Q: What does r²SCAN give for ordered PtGe0.5Si0.5 (Pmn21) (remark: doubtful: it includes the strain energy of another functional's geometry)?
A: The E_form is -0.58 eV atom⁻¹.

Task: estimate the PBEsol+D3(BJ) result for BeZn2SSe2 (P3m1) (remark: doubtful: it includes the strain energy of another functional's geometry).
Answer: E_form -0.68 eV atom⁻¹

Task: estimate the MACE-MPA-0+D3(BJ) (machine-learned potential) result for ordered Mg0.75Zn0.25O (C2/m).
Answer: E_form -2.60 eV atom⁻¹

Task: estimate the r²SCAN result for NiCuAl2 (Cm) (remark: doubtful: it includes the strain energy of another functional's geometry).
Answer: E_form -0.40 eV atom⁻¹

Task: estimate the GGA-PBEsol result for ZrTaO4 (I41md).
Answer: E_form -3.05 eV atom⁻¹

Task: estimate the MACE-MPA-0 (machine-learned potential) result for ordered PbS0.5Se0.5 (P3m1).
Answer: E_form -0.47 eV atom⁻¹

Task: estimate the SevenNet-0 (machine-learned potential) result for a 2D sheet of ordered Sn0.25Ge0.75C.
Answer: E_form 1.23 eV atom⁻¹

Q: What does r2SCAN+D3(BJ) give for MoSeTe (P21/m) (remark: doubtful: it includes the strain energy of another functional's geometry)?
A: The E_form is -0.50 eV atom⁻¹.